When an In atom (neighbours O at 2.09, 2.19, 2.26 and 2.30 Å; nearest metal Zn at 2.90 Å; 1.79 Å from the defect) with the most spin in its sphere at an O vacancy with one H 2.4 Å away (charge 0; as H on metal; the missing O was bonded to 2 In and 2 Zn; the metals nearest to the vacant site are In at 1.8 Å, In at 2.0 Å, In at 2.5 Å, Zn at 2.5 Å and Zn at 2.8 Å) in amorphous In-Ga-Zn oxide (In:Ga:Zn = 5:1:6) is calculated with r²SCAN (remark: not checked against measurements; a learned potential made the glass; it may ionize in a larger cell; this method's Ga and In couplings were 30 to 70% too small in two measured radicals; the isotropic part lacks core polarization; this form is never the stable one in HSE06), the ¹¹⁵In hyperfine tensor average (Axx + Ayy + Azz)/3 is 2668 MHz, the ¹¹⁵In HFCC (smallest-magnitude principal component) is 2603 MHz, the ¹¹⁵In hyperfine interaction along the principal axis of second-strongest coupling is 2610 MHz and the principal ¹¹⁵In hyperfine coupling constant of greatest magnitude is 2790 MHz.